First-principles data

## initially bare amorphous Al2O3, after replacing 5.4 O per nm² by 2 Br each, removal of one surface atom as AlBr3(g), 1.11 nm² cell
HSE06//r2SCAN+rVV10 results
remark: not checked against measurements; a rebuilt layer, which a real surface needn't reach; an upper bound; one patch of a glass that a learned potential made; the slab may be too thin
removal energy at the easiest site found, with any ligands taken from the surface: 0.62 eV

## a-Ru35W65, melted and then quenched
LDA on PBEsol geometries results
remark: one sample is partly crystalline; a learned potential made the glass
D(EF): 0.81 states/(eV atom)

## initially clean Ru(10-10) after adsorption of 8.7 F atoms per nm², surface unit cell of 0.92 nm²
r2SCAN+rVV10 results
remark: its electronic state is in doubt; r2SCAN+rVV10's magnetism here may be an artefact; this method missed its lab check on level shifts
surface work function: 6.58 eV
Φ(modified) − Φ(unmodified): 1.72 eV

## gaseous CuCl(thf), name: chloro(tetrahydrofuran)copper
G0W0@ωB97X-D3(BJ)//ωB97X-D3(BJ) results
remark: not checked against measurements
binding energy of occupied level 7, counted from the highest, with levels of like energy grouped: 12.2 eV
binding energy of occupied level 8, counted from the highest, with levels of like energy grouped: 13.2 eV
binding energy of occupied level 9, counted from the highest, with levels of like energy grouped: 13.7 eV
binding energy of occupied level 10, counted from the highest, with levels of like energy grouped: 14.3 eV
binding energy of occupied level 11, counted from the highest, with levels of like energy grouped: 15.5 eV
binding energy of occupied level 12, counted from the highest, with levels of like energy grouped: 15.9 eV